HSE06 gives MgAg2SiS4 (I-4) a calculated smallest direct gap of 3.218 eV.